{"formula": "Be2Nb3", "sg": "P4/mbm, tetragonal", "expt.": "a = 6.49, c = 3.35 Å (D5a)", "xc": "RPBE", "lattice parameter a [Å]": 6.5536, "c-axis length [Å]": 3.3864}